Simulation summary

At the HSE06 on r²SCAN geometries level, a Zn atom (bonded to 5 O; to 4 O without the defect; 2.89 Å from the defect) at interstitial H (charge +1; as a hydroxyl; nearest metals Zn at 2.5 Å, In at 2.6 Å, Zn at 2.6 Å, Ga at 2.7 Å and Zn at 2.9 Å) in underdense amorphous InGaZnO4 of density 5.53 g/cm³ (remark: such values missed their lab check; a learned potential made the glass; the structure isn't a minimum in HSE06; includes a lasting rearrangement of the glass; the sign means little, as η is near 1) shows a quadrupole coupling C_Q of ⁶⁷Zn of -20.3 MHz.